Calculated properties

Q: What does r²SCAN give for orthorhombic BaCu₂S₂?
A: The αh is 1.36, the polaron binding energy for holes is 37 meV, the effective mass of the hole polaron is 0.94 m₀ and the effective LO phonon energy ħω_LO is 26 meV.